First-principles data

At the HSE06 level, the H_{i}–Ge_{Si} center in diamond cubic silicon (Fd-3m, no. 227) (charge 0, spin 1/2, about C3v symmetry, nucleus: Si with 1 H at 1.58 Å and 3 Si at 2.32 Å, 3.29 Å from the atom with the most spin) (remark: this charge is never the stable one; probably depends on the cell's size; the isotropic part lacks core polarization) shows an isotropic part of the ²⁹Si hyperfine tensor of -90.4 MHz and an axial spin-dipolar term b of the ²⁹Si A-tensor (A∥ = a_iso + 2b) of -18.7 MHz.